Calculated properties

## triclinic Nb4Pt5Sn5 [P1], Al(Pt) (7-fold site), 1 of 10 replaced
hybrid DFT (HSE06) results
remark: doubtful: it includes the strain energy of another functional's geometry
substitutional energy: 4.0 eV

## orthorhombic GeGa2O4 [Ama2], Cd(Ga), 1 of 12 replaced
DFT (r2SCAN) results
substitutional energy: 2.7 eV

## hexagonal LuScO3 (lutetium scandium oxide) [P6_3/mmc], La(Sc), 1 of 6 replaced
DFT (PBEsol) results
remark: doubtful: two programs disagree under PBEsol
substitutional energy: 1.7 eV

## trigonal Cu2Al3 [P-3m1], Ca(Cu), 1 of 12 replaced
DFT (r2SCAN) results
remark: doubtful
substitutional energy: 1.6 eV

## full-Heusler MnFe2Si, Pt(Fe), 1 of 16 replaced
DFT (r2SCAN) results
remark: doubtful: it includes the strain energy of another functional's geometry
substitutional energy: -0.6 eV

## Na2ZnGe2Se6 [Fmmm], P substituting for Se (2-fold site), 1 in 24
hybrid DFT (HSE06) results
substitutional energy: 1.8 eV

## SrCu2O3 [Cmmm], Cl substituting for O (6-fold site), 1 in 18
DFT (r2SCAN) results
substitutional energy: 2.1 eV

## B2 ruthenium monoaluminide, Re(Ru), 1 of 16 replaced
rVV10 results
remark: doubtful: it includes the strain energy of another functional's geometry
substitutional energy: 1.2 eV

## Zr3Pt4 [R-3], Pd substituting for Pt (site 1 of 3), 1 in 16
PET-OMat-S (machine-learned potential) results
substitutional energy: 0.4 eV

## monoclinic GdH2O2Cl [P2_1/m], Zr(Gd), 1 of 4 replaced
PET-OMat-S (machine-learned potential) results
substitutional energy: 1.7 eV

## CoO2 (cobalt(IV) oxide), Ru(Co) in a sheet, 1 of 12 replaced
hybrid DFT (HSE06) results
remark: doubtful: it includes the strain energy of another functional's geometry
substitutional energy: 0.0 eV

## TiCr2 [Fd-3m], Cu substituting for Cr, 1 in 16
r2SCAN+rVV10 results
substitutional energy: 0.7 eV

## monoclinic CaPd6Sn6 [C2/m], Sb(Sn) (site 2 of 3), 1 of 12 replaced
DFT (r2SCAN) results
substitutional energy: 0.3 eV

## antiperovskite Ca3SnO, Br(O), 1 of 8 replaced
DFT (r2SCAN) results
remark: doubtful
substitutional energy: 5.2 eV

## orthorhombic Mn2FeSn3 [Cmmm], Zn(Sn) (site 1 of 2), 1 of 18 replaced
DFT (r2SCAN) results
substitutional energy: 0.5 eV

## orthorhombic Ta2O5 (tantalum(V) oxide) [Cmmm], Au(Ta), 1 of 8 replaced
DFT (r2SCAN) results
substitutional energy: 13.1 eV